HgPbSnO2Cl2 (space group #8) / PBEsol (remark: doubtful: the cell and its end members may not have kept one structure) / energy of mixing from Pb2HgO2Cl2 and Sn2HgO2Cl2 in the C2/m structure: -4.011 meV/atom